Calculated properties

| Crystal | System | Functional | Remark | Result |
|---|---|---|---|---|
| supported Ir6 cluster on SiO₂(101) in the α-cristobalite phase (NH₂ density 4.9 nm⁻²) | lowest-lying isomer found, unreacted with the support | rev-vdW-DF2 | the same calculation in r2SCAN+rVV10 missed its lab check; may include a change of the surface itself; the program warned about an electronic state; the surface is metastable, as it has a lower form | binding energy per atom against isolated adatoms (positive if bound) 1.55 eV; energy per atom relative to the bulk metal 2.94 eV; binding energy per atom against free atoms (positive if bound) 4.77 eV |
| 3-atom ruthenium cluster adsorbed on the (2×1)-reconstructed Si(100) surface passivated by one NH₂ and one H per dimer, with all NH₂ aligned on one side of the row | lowest energy found, reactions with the surface allowed | rev-vdW-DF2 | the same calculation in r2SCAN+rVV10 missed its lab check; may include a change of the surface itself; an atom lies within the surface; it reacts with the surface, and a lower structure may well be missing | binding energy per atom against isolated adatoms (positive if bound) 0.53 eV; energy per atom relative to the bulk metal 1.20 eV; binding energy per atom against free atoms (positive if bound) 5.96 eV |
| cluster of 5 W atoms on TiN(111) where the next N layer is replaced in full by NH | lowest-lying isomer found, unreacted with the support | PBEsol | the same calculation in r2SCAN+rVV10 missed its lab check; rests on an intact structure that is metastable against reacting with the surface; an idealized termination | binding energy per atom against isolated adatoms (positive if bound) 0.78 eV; energy per atom relative to the bulk metal 2.88 eV; binding energy per atom against free atoms (positive if bound) 6.27 eV; energy to split into adsorbed clusters of 3 and 2 atoms 1.86 eV |
| adsorbed Bi cluster of size n = 2 on Ru(0001) | lowest-lying isomer found, unreacted with the support | PBEsol | the same calculation in r2SCAN+rVV10 missed its lab check | binding energy per atom against isolated adatoms (positive if bound) 0.06 eV; energy to detach one atom as an isolated adatom 0.11 eV; binding energy per atom against free atoms (positive if bound) 4.63 eV |
| a 6-atom Au cluster on bare monoclinic HfO2(-111) | lowest form found, unreacted with the surface | HSE06+D3(BJ)//r²SCAN+rVV10 | the same calculation in r2SCAN+rVV10 missed its lab check; rests on an intact structure that is metastable against reacting with the surface | binding energy per atom against isolated adatoms (positive if bound) 1.32 eV; binding energy per atom against free atoms (positive if bound) 2.50 eV; energy to split into adsorbed clusters of 4 and 2 atoms 0.84 eV |
| Mo3 on F-terminated α-Al₂O₃(0001) (bridging F density 15.3 nm⁻²) | lowest-lying isomer found, unreacted with the support | r²SCAN+rVV10 | this method missed its lab check | binding energy per atom against isolated adatoms (positive if bound) 1.37 eV; energy to detach one atom as an isolated adatom 1.56 eV; energy per atom relative to the bulk metal 4.47 eV; binding energy per atom against free atoms (positive if bound) 1.52 eV |
| In_2 cluster on the clean ZrN(100) surface | lowest-lying isomer found, unreacted with the support | RPBE | the same calculation in r2SCAN+rVV10 missed its lab check | binding energy per atom against isolated adatoms (positive if bound) 0.29 eV; energy to detach one atom as an isolated adatom 0.57 eV; binding energy per atom against free atoms (positive if bound) 1.89 eV |
| adsorbed Zn cluster of size n = 5 on W(110) | lowest-lying isomer found, unreacted with the support | r²SCAN+rVV10 | this method missed its lab check | binding energy per atom against isolated adatoms (positive if bound) 0.23 eV; energy to detach one atom as an isolated adatom 0.36 eV; energy per atom relative to the bulk metal -0.51 eV; binding energy per atom against free atoms (positive if bound) 2.20 eV; energy to split into adsorbed clusters of 3 and 2 atoms 0.54 eV |